Calculated properties

Compound, Theory, Result
ZIF(Zn) functionalized with CH3 at ligand site 2 and having F at sites 4 and 5, PBE-D4, bulk modulus B 8.95 GPa; static relative permittivity 2.15; largest cavity diameter (LCD) 10.4 Å
Zn-based ZIF with Br at ring position 2 and H at ring positions 4 and 5, PBE-D4, bulk modulus B 9.31 GPa; static relative permittivity 2.18; largest cavity diameter (LCD) 10.5 Å
SiGeO4 of ATO topology with 6 –CF2– bridging units, the DFT code (rVV10), bulk modulus B 28.6 GPa; static relative permittivity 4.80; ρ_calc 2.85 g/cm3
"zeolitic SiO2 (framework type ITW, 12 bridging CF2 units)", PBE-D4, bulk modulus B 40.6 GPa; static relative permittivity 3.80; ρ_calc 2.27 g/cm3
Zn-based ZIF with Br at ring position 2 and N at ring positions 4 and 5, PBE-D3, bulk modulus B 10.7 GPa; static relative permittivity 2.18; largest cavity diameter (LCD) 10.2 Å
CHA-SiO2 (4 CH2 bridges), PBE-D4, bulk modulus B 24.1 GPa; static relative permittivity 2.99; H2O binding strength 37.2 kJ/mol
crystalline InY[Ir(CN)6]2, r²SCAN-D4, bulk modulus B 34.3 GPa; H2O binding strength 44.6 kJ/mol; ρ_calc 2.38 g/cm3